compound & space group & system & method & volume [Å3/atom] \\
\hline
cubic Au3Ge & Pm-3m & - & DFT (r2SCAN) & 17.8 \\
tetragonal AlInSb2 & P-4m2 & at 1 GPa & DFT (r2SCAN) & 31.6 \\